First-principles data

We ran ωB97M-V//ωB97X-D3(BJ) on gaseous Cl2 (name: chlorine) (remark: not checked against measurements; spin-contaminated) and found that its anion vertical electron detachment energy (VEDE) is 4.17 eV.
We ran B2GP-PLYP-D3(BJ)//ωB97X-D3(BJ) on gaseous CoMe(CO)3 (name: tricarbonyl(methyl)cobalt) (remark: not checked against measurements; spin-contaminated) and found that its anion vertical electron detachment energy (VEDE) is 1.91 eV.
We ran B2GP-PLYP-D3(BJ)//ωB97X-D3(BJ) on gaseous Si(vinyl)F3 (name: trifluoro(vinyl)silane) (remark: not checked against measurements; the ion is at best metastable) and found that its anion vertical electron detachment energy (VEDE) is 0.27 eV.
When gaseous Fe(C2H4)(CO)4 (name: tetracarbonyl(ethylene)iron) is calculated with ωB97M-V//ωB97X-D3(BJ) (remark: not checked against measurements), the VDE (anion optimizes to a loose complex of fragments) is 2.73 eV.
We ran CCSD(T)//ωB97X-D3(BJ) on gaseous MoBr(CO)2 (name: bromodicarbonylmolybdenum) (remark: not checked against measurements) and found that its anion vertical electron detachment energy (VEDE) is 2.98 eV.
We ran r2SCAN-D4//ωB97X-D3(BJ) on gaseous Re(NMe2) (name: (dimethylamido)rhenium) (remark: not checked against measurements; includes a large, rough spin-orbit shift) and found that its anion vertical electron detachment energy (VEDE) is 0.73 eV.
We ran r2SCAN-D4//ωB97X-D3(BJ) on gaseous ReH (name: rhenium monohydride) (remark: not checked against measurements; includes a large, rough spin-orbit shift) and found that its anion vertical electron detachment energy (VEDE) is 0.73 eV.
When gaseous AlCl3(NHMe2) (name: trichloro(dimethylamine)aluminium) is calculated with B2GP-PLYP-D3(BJ)//ωB97X-D3(BJ) (remark: not checked against measurements; the ion is at best metastable), the anion vertical electron detachment energy (VEDE) is 1.52 eV.
When gaseous PtI3 (name: platinum triiodide) is calculated with CCSD(T)//ωB97X-D3(BJ) (remark: not checked against measurements; includes a large, rough spin-orbit shift; probably a little low, as the bonds to iodine come out too short), the anion vertical electron detachment energy (VEDE) is 3.88 eV.
When gaseous RuCl (name: ruthenium monochloride) is calculated with ωB97M-V//ωB97X-D3(BJ) (remark: not checked against measurements; includes a large, rough spin-orbit shift; not a one-electron transition, so may not be a spectrum's first strong band), the anion vertical electron detachment energy (VEDE) is 1.30 eV.
We ran ωB97M-V//ωB97X-D3(BJ) on gaseous TeOCl (name: chlorooxotellurium) (remark: not checked against measurements; a ground state's spin is unsure) and found that its anion vertical electron detachment energy (VEDE) is 2.35 eV.
When gaseous nBu (name: butyl radical) is calculated with ωB97M-V//ωB97X-D3(BJ) (remark: not checked against measurements; the ion is at best metastable), the anion vertical electron detachment energy (VEDE) is 0.43 eV.
When gaseous ReH3 (name: rhenium trihydride) is calculated with r2SCAN-D4//ωB97X-D3(BJ) (remark: not checked against measurements; the ion may have a lower form), the anion vertical electron detachment energy (VEDE) is 1.18 eV.
When gaseous Ru(allyl) (name: (allyl)ruthenium) is calculated with CCSD(T)//ωB97X-D3(BJ) (remark: not checked against measurements; a ground state's spin is unsure; lacks the spin-orbit correction; not a one-electron transition, so may not be a spectrum's first strong band), the anion vertical electron detachment energy (VEDE) is 0.45 eV.
We ran CCSD(T)//ωB97X-D3(BJ) on gaseous Nb(SH)3 (name: tris(sulfanyl)niobium) (remark: not checked against measurements) and found that its vertical detachment energy of the isomerized anion is 2.39 eV.
When gaseous TiClI (name: chloroiodotitanium) is calculated with B2GP-PLYP-D3(BJ)//ωB97X-D3(BJ) (remark: not checked against measurements; a ground state's spin is unsure; probably a little low, as the bonds to iodine come out too short), the anion vertical electron detachment energy (VEDE) is 1.54 eV.
When gaseous CH2FCHF2 (name: 1,1,2-trifluoroethane) is calculated with ωB97M-V//ωB97X-D3(BJ) (remark: not checked against measurements; spin-contaminated; the ion is at best metastable), the VDE (anion optimizes to a loose complex of fragments) is 3.91 eV.
We ran CCSD(T)//ωB97X-D3(BJ) on gaseous AlF3(OMe2) (name: (dimethyl ether)trifluoroaluminium) (remark: not checked against measurements; the ion is at best metastable) and found that its VDE (anion optimizes to a loose complex of fragments) is 2.39 eV.
When gaseous SiH3(Me-amd) (name: (N,N'-dimethylacetamidinato)silane) is calculated with r2SCAN-D4//ωB97X-D3(BJ) (remark: not checked against measurements; the ion is at best metastable), the anion vertical electron detachment energy (VEDE) is 0.78 eV.
When gaseous Hf(CF3)(OMe)3 (name: trimethoxo(trifluoromethyl)hafnium) is calculated with ωB97M-V//ωB97X-D3(BJ) (remark: not checked against measurements; the ion is at best metastable), the anion vertical electron detachment energy (VEDE) is 1.38 eV.
We ran r2SCAN-D4//ωB97X-D3(BJ) on gaseous Ru(CO)(PF3) (name: carbonyl(trifluorophosphine)ruthenium) (remark: not checked against measurements) and found that its anion vertical electron detachment energy (VEDE) is 2.34 eV.
We ran CCSD(T)//ωB97X-D3(BJ) on gaseous BCl2(OiPr) (name: dichloro(isopropoxy)borane) (remark: not checked against measurements; the ion is at best metastable) and found that its anion vertical electron detachment energy (VEDE) is 1.21 eV.
We ran ωB97M-V//ωB97X-D3(BJ) on gaseous TaOBr (name: bromooxotantalum) (remark: not checked against measurements) and found that its anion vertical electron detachment energy (VEDE) is 2.06 eV.
We ran PBE0-D3(BJ)//ωB97X-D3(BJ) on gaseous Co(CO)(NO) (name: carbonyl(nitrosyl)cobalt) (remark: not checked against measurements; not a one-electron transition, so may not be a spectrum's first strong band) and found that its anion vertical electron detachment energy (VEDE) is 2.01 eV.